Calculated properties

Task: estimate the DFT-r2SCAN result for Ba₂Au₅Zn₅ in Pmmm.
Answer: bare intraband plasma frequency ħω_p 5.13 eV, minimum unscreened plasma energy over polarizations 3.83 eV, lowest bulk plasmon energy 7.48 eV, plasmonic FOM (−Re ε/Im ε) at 633 nm 1.2, αs (opaque sample) 26 % and visible light transmittance of a 10 nm film 36 %